DFT results

amorphous InGaZnO4 of low density (5.53 g/cm³), In atom (neighbours O at 2.07, 2.12, 2.16, 2.51 and 2.55 Å; nearest metal In at 3.14 Å; 2.01 Å from the defect) with the most spin in its sphere at an O vacancy (charge +1; the missing O was bonded to 3 In; nearest metals In at 1.9 Å, In at 2.0 Å, In at 2.6 Å, Ga at 2.9 Å and In at 3.1 Å) by DFT-r2SCAN (remark: a learned potential made the glass; this form is never the stable one in HSE06) -> local s spin magnetization inside the PAW sphere 0.078 electrons, p contribution to the atom's net spin in its projector augmented-wave (PAW) sphere 0.065 electrons, d-projected spin population within the atomic PAW sphere 0.005 electrons